Calculated properties

lone Cu atom adsorbed on Ru(0001) with both in-plane lattice constants expanded by 1.5%; r2SCAN+rVV10; d<sub>TS</sub>(ad–Ru), shortest, lowest-barrier hop: 2.43 Å; height above the topmost atom of the clean surface at the saddle point of the lowest-barrier hop: 1.95 Å; Bader charge in the transition state (TS) of the easiest hop: 0.06 e; adatom local spin magnetic moment, magnitude, by Hirshfeld analysis at the saddle of the minimum-barrier hop: 0.00 μ_B